Formula & Symmetry & Method & Remark & Energy of mixing from Au5Sn and Cu5Sn in the R32 structure [meV/atom] \\
\hline
monoclinic Cu$_{3}$Au$_{2}$Sn & #5 & r2SCAN+SOC & doubtful & -18.58 \\